First-principles data

the gas-phase dissociative ionization e⁻ + SiMe3(hfac) → SiMe2(hfac) + CH3⁺ + 2 e⁻, hfac: hexafluoroacetylacetonato by r2SCAN-D4//ωB97X-D3(BJ) (remark: not checked against measurements) → thermochemical threshold energy at 0 K 11.34 eV
transition state of the gas-phase ligand exchange MoO2(acac)2 + SiH2Cl2 → MoO2(acac)Cl + SiH2ClOC(CH3)(CHC(CH3)(O)), singlet path; acac: acetylacetonate by ωB97X-D3(BJ) → Mo-O distance (breaking bond) 1.96 Å, Mo-O Mayer bond order (breaking bond) 0.59, Si-Cl distance (breaking bond) 2.22 Å, Si-Cl Mayer bond order (breaking bond) 0.82, Mo-Cl distance (forming bond) 2.82 Å, Mo-Cl Mayer bond order (forming bond) 0.40
anatase TiO₂(001) with a terminal OH density of 4.7 nm⁻², band of the Ti-O stretch of OH bonded to Ti (mixed with the bend of OH bonded to Ti; torsion of OH bonded to Ti; the higher in wavenumber of 2 such; 4 modes per cell), 1.3 nm² cell by r2SCAN+rVV10 (remark: such values missed their lab check in r2SCAN+rVV10; the real surface's full reconstruction is left out) → harmonic wavenumber (intensity-weighted mean) 824 cm-1, harmonic wavenumber with D in place of H 702 cm-1
reaction AlH(CH3)2* → Al(CH3)2* + H* on Al-terminated θ-CuAl2(001) precovered with 2.2 Me-amd per nm², 1.83 nm² cell, Me-amd: N,N'-dimethylacetamidinate by r2SCAN+rVV10//rev-vdW-DF2 (remark: this method puts whole depositions too far uphill; the layer has a lower arrangement that the search missed) → reaction energy (each species adsorbed separately) 0.61 eV
F-terminated α-cristobalite SiO₂(101) (4.9 F nm⁻²), etch step (*O)3SiF + CF3(g) → (*O)2SiF(CF3) + *O• (CF3• breaking the Si-O back bond, from the Si side), 1.63 nm² cell by r2SCAN+rVV10 → length of the new Si-C bond in the product 1.90 Å
protolytic elimination of HCl from Sn(CH₃O)Cl₃ + CH₃OH to form Sn(CH₃O)₂Cl₂ in the gas phase by ωB97X-D3(BJ) → reaction entropy at 298 K and 1 bar -23.1 J/(mol K), zero-point contribution to the reaction enthalpy -10.6 kJ/mol
hydroxylated (0001) slab of hexagonal La₂O₃ (OH coverage: 10.0 nm⁻²), O atom (in CHO2; bonded to C, and to 2 La of the surface; accepting an H bond from O) of the adsorbed product of the step OH* + HCOOH → O2CH* + H2O, coverage 0.83 per nm² by r2SCAN ΔSCF on r2SCAN+rVV10 geometries (remark: not checked against measurements; one of several forms of this termination; the surface is metastable, as it has a lower form; the product may have lower forms; a little less sure, as it converged slowly) → core-level O 1s binding-energy shift (relative to O bonded to C in gaseous HCOOH) -2.98 eV, final-state (screening) part of the O 1s shift (relative to O bonded to C in gaseous HCOOH) -2.06 eV
Si₃H₈(ads) → SiH₃SiHSiH₃(ads) + H(ads) on iPr-amd-precovered (1.3 nm⁻²) Co/Si-terminated CoSi(100), 1.56 nm² cell, iPr-amd: N,N'-diisopropylacetamidinate by RPBE//rev-vdW-DF2 (remark: an adsorbate has partly split; an adsorbed state may be short-lived; it may split as it lands) → activation barrier from the adsorbed reactant 0.28 eV
gas-phase protolysis Ir(cod)Cp + HI → Ir(cod)I + CpH, cod: 1,5-cyclooctadiene by r2SCAN-D4//ωB97X-D3(BJ) (remark: the same calculation in ωB97M-V missed its lab check on activation energies; the saddle lies below the separated products) → activation enthalpy at 298 K (from separated reactants, singlet path) 56.5 kJ/mol
4H-carborundum, complex formed by S replacing C and S replacing C, 4H polytype, charge 0, Cs symmetry by PBEsol at r2SCAN's lattice → mean distance from S to 3 Si neighbours (for the defect's S) 2.174 Å
β-ZrF4(100) with one added ZrF4 unit, reaction Zr* + 4 F* + 3 Hacnac(g) → ZrF(acnac)3(g) + 3 HF(g) (acnac = 4-iminopent-2-en-2-olate) at the added Zr atom (originally bonded to 6 F), 1.54 nm² cell by r2SCAN+rVV10 (remark: this method missed its lab check on which materials etch) → overall reaction energy per atom removed 2.47 eV
hexagonal tungsten monocarbide in P-6m2, #187, unsupported 1.28-nm-thick nanosheet with (0001) faces, made, 9 atomic layers, both faces W-terminated, with 6.8 Cl atoms/nm² adsorbed in an ordered layer on the top face, 300 K, current along [1-100] by PBEsol on rescaled r2SCAN geometries (remark: not checked against measurements; the adsorbed atoms are so close that they probably repel and overlap) → ballistic conductance per width (Fermi level shifted by -0.2 eV) 5.71 G₀/nm, ballistic conductance per width (Fermi level shifted by -0.1 eV) 5.99 G₀/nm, ballistic conductance per width (Fermi level shifted by +0.1 eV) 6.65 G₀/nm, ballistic conductance per width (Fermi level shifted by +0.2 eV) 6.98 G₀/nm